Within optPBE-vdW, Pb substituting for Al in BaAl2O4 (P6322) (8.33% Pb) is found to have a M_tot per cell of 1.001 μ_B and a largest atomic spin magnetic moment of 0.184 μ_B.
Within HSE06 hybrid DFT, a (010) film of LiFePb2O6 (slab thickness of about 8 Å, surface indexed in the ordered cell) (remark: not the ground state; doubtful) is found to have a CBM depth below vacuum of 5.28 eV.
Within HSE06 hybrid DFT, the (101) surface of LaNi4Si2 (I4/mcm) (5.1 Å film) is found to have a density of states within about 0.2 eV of the Fermi energy of 0.470 states/eV per atom.
A neutral Ru-on-Zn antisite in RuPdZnGa (F-43m) (32-atom cell, from the pure elements) was studied in HSE06 hybrid DFT (remark: doubtful: it includes the strain energy of another functional's geometry), where its E_form equals 2.35 eV.
Within DFT (PBEsol), Bi2Te2O7 (C2/m) (remark: doubtful) is found to have an effective mass of electrons of 0.67 m₀.
Co8CuIrAl10 (P2/m) was studied in SevenNet-l3i5 (machine-learned potential), where its formation enthalpy equals -0.63 eV/atom.
Bi substituting for As (Bi_As) in ordered RhAs0.5Sb0.5 (P21/c) (x_Bi = 25%) was studied in r2SCAN meta-GGA, where its lattice parameter a equals 7.585 Å, its lattice parameter b equals 6.395 Å, its c-axis length equals 5.883 Å, its average bond length at the dopant site (6 nearest neighbors) equals 2.737 Å and its change in average atomic volume equals 4.020 %.
Within DFT (PBEsol), Fe3PtNi2 (Pmma) is found to have a lattice parameter a of 3.635 Å, a lattice parameter b of 3.624 Å, a c-axis length of 10.65 Å, a D_calc of 11.37 g/cm3, a mean distance to the closest neighbouring atom of 2.498 Å and a minimum nearest-neighbour distance of 2.463 Å.
1T-platinum(IV) selenide (P-3m1) was studied in PET-OMat-S (machine-learned potential) (remark: doubtful: it includes the strain energy of another functional's geometry), where its formation enthalpy equals -0.39 eV/atom.
Within HSE06 hybrid DFT, Ag substituting for Ru in MgRu2Ge2 (I4/mmm) (1 in 10) (remark: doubtful: it includes the strain energy of another functional's geometry) is found to have an energy of substitution of 1.36 eV.
Within DFT (PBEsol), neutral Ga on the Al site (Ga_Al) in Zr2Pd2Cu2GaAl (P-4m2) (32-atom host supercell) is found to have a density of states within about 0.4 eV of the Fermi energy of 0.409 states/eV per atom.
TlNi3O6(010) (C2/m) (film thickness 8.4 Å) was studied in HSE06 hybrid DFT, where its CBM depth below vacuum equals 5.00 eV.
Within r2SCAN+SOC, In4HgSeTe2 (P2/m) is found to have a density of states within about 0.4 eV of the Fermi energy of 0.350 states/eV per atom.
Cd substituting for Sb (Cd_Sb) (site 3 of 3) in δ-Sb2Te (1 out of 24) was studied in r2SCAN+rVV10, where its energy of substitution equals 0.60 eV.
Within DFT (PBEsol), RaCrS2 (P4/nmm) is found to have a lattice parameter a of 4.597 Å and a c-axis length of 9.097 Å.
Within r2SCAN meta-GGA, LuLaO2 (R-3m) is found to have an atomic volume of 15.0 Å³ per atom.